## manganese distannide (MnSn₂) [I4/mcm]
DFT-r2SCAN results
average DOS within approximately ±0.4 eV of the Fermi level: 0.587 states/eV per atom
spin polarisation of the electronic states near the Fermi level: -36.07 %
largest atomic spin magnetic moment: 3.771 Bohr magnetons
observed: ordered moment 2.33 μB (tetragonal, for Mn, 4.2 K)

## Mg2Pd4In3 [P-3m1]
r²SCAN+SOC results
remark: doubtful: it includes the strain energy of another functional's geometry
E_f: -0.59 eV atom⁻¹

## Ca1 Pt2 [P6₃/mmc]
DFT-r2SCAN results
lattice parameter a: 5.398 Å
cell length c: 8.909 Å

## Au1 Pd1 Ti1 [I4mm], (100) slab, 8.3 Å thick layer
DFT-PBEsol results
work function: 4.34 eV

## Ir1 Ru1 [Pmma], (001) slab, 4.7 Å thick layer
DFT-PBEsol results
work function: 5.43 eV

## Rh5 V1 [Cmmm], (010) slab, 16.9 Å thick layer
DFT-HSE06 results
remark: doubtful: it includes the strain energy of another functional's geometry
surface energy: 2.32 J/m2

## Co7 Ga3 [C2/m], (110) slab, 7.6 Å thick layer
DFT-HSE06 results
remark: doubtful
work function: 4.17 eV

## YSc2Pd4In [R-3m], (10-10) surface, 4.0 Å film
DFT-HSE06 results
remark: doubtful: it includes the strain energy of another functional's geometry
surface energy: 1.30 J/m2

## As2 Ga4 P1 Sb1 [Amm2], Ge_P defect, 1 out of 4
DFT-HSE06 results
calculated max. energy gap near E_F: 0.569 eV
calculated energy gap between occupied and unoccupied states: 0.000 eV

## Bi1 Lu1 O4 [C2/c], (010) slab, 10.9 Å thick layer
DFT-r2SCAN results
calculated lowest direct bandgap: 1.332 eV

## Br4 Cs2 I1 Tl3 [Cm]
DFT-HSE06 results
E_f: -1.32 eV atom⁻¹

## Ca1 La2 N1 Sb1 [P4/mmm], neutral V_La defect, 30-atom supercell, elemental reference states
DFT-PBEsol results
defect formation enthalpy ΔH_f: 0.87 eV

## Al1 Ba1 Ga1 O4 [P6₃]
DFT-HSE06 results
E_f: -2.73 eV atom⁻¹

## As4 Be1 Ge2 Zn1 [I-4], (100) slab, 13.8 Å thick layer
DFT-HSE06 results
ionisation energy: 5.46 eV

## Na2FeGeS4 [I-4]
mBEEF results
largest atomic spin magnetic moment: 3.426 Bohr magnetons

## Bi2 Hf1 Mg1 Pt2 [I-42d], (110) slab, 9.1 Å thick layer
DFT-PBEsol results
average DOS within approximately ±0.2 eV of the Fermi level: 0.264 states/eV per atom

## Ag2 Ca1 F8 Ge1 [Cmmm], (010) slab, 11.4 Å thick layer
HISS results
ionisation energy: 8.23 eV

## B2 ScAl [Pm-3m]
HSE03 results
average DOS within approximately ±0.4 eV of the Fermi level: 0.385 states/eV per atom

## Co1 O4 V1 [Cmcm], (100) slab, 8.1 Å thick layer
DFT-r2SCAN results
average distance from each atom to its closest neighbor: 1.735 Å
slab thickness between the outermost nuclei: 7.826 Å
minimum interatomic distance: 1.657 Å

## YAuAgAl [F-43m], (110) surface, 7.1 Å film
DFT-r2SCAN results
surface energy: 1.04 J/m2

## Ta2Mo5 [R-3m], (0001) surface, 12.8 Å film
v2-sregTM results
average DOS within approximately ±0.2 eV of the Fermi level: 0.608 states/eV per atom

## zinc-blende beryllium selenide, Cr_Be defect, 1 out of 27
MACE-MPA-0 (machine-learned potential) results
substitution energy: 2.04 eV

## Pt2 S2 Se4 Ta1 [Cm], neutral S_Se defect (site 3 of 4), 27-atom supercell, elemental reference states
r²SCAN+D3(BJ) results
defect formation enthalpy ΔH_f: -0.08 eV

## ordered HfGa₀.₅Al₁.₅ [R-3m], neutral Al_Ga defect, 24-atom supercell, elemental reference states
PET-OMat-S (machine-learned potential) results
defect formation enthalpy ΔH_f: -0.05 eV

## Al1 Cu4 Sc1 [F-43m], Zn_Al defect, 1 out of 4
r²SCAN+D3(BJ)-ATM results
average DOS within approximately ±0.4 eV of the Fermi level: 0.332 states/eV per atom

## F6 Hg1 K1 Li1 [P312]
DFT-PBEsol results
remark: without LO-TO splitting
highest phonon wavenumber at q = 0 (without LO–TO splitting): 452 cm⁻¹

## silicon (Si), Co_Si defect, 1 out of 32
mBJ results
total magnetization of the cell: 1 Bohr magnetons
largest atomic spin magnetic moment: 0.962 Bohr magnetons

## Mg5MnPt6 [Immm]
PET-OMat-S (machine-learned potential) results
atomic volume: 15.7 Å³ per atom

## Co1 Mn2 Si1 [Pmmm], Sb_Si defect, 1 out of 8
DFT-PBEsol results
average DOS within approximately ±0.4 eV of the Fermi level: 0.700 states/eV per atom
spin polarisation of the electronic states near the Fermi level: 59.61 %
total magnetization of the cell: 24.92 Bohr magnetons
largest atomic spin magnetic moment: 2.680 Bohr magnetons

## cubic Laves phase terbium dialuminide, Y_Tb defect, 1 out of 8
DFT-r2SCAN results
average DOS within approximately ±0.4 eV of the Fermi level: 1.474 states/eV per atom
spin polarisation of the electronic states near the Fermi level: -72.02 %
total magnetization of the cell: 45.01 Bohr magnetons
largest atomic spin magnetic moment: 6.247 Bohr magnetons

## Fe3PtPd2 [Pmmm], (110) surface, 6.5 Å film
BEEF-vdW results
work function: 5.03 eV

## Ag2 Cu1 P1 Se4 [I-4]
DFT-HSE06 results
calculated max. energy gap near E_F: 1.287 eV
calculated energy gap between occupied and unoccupied states: 1.287 eV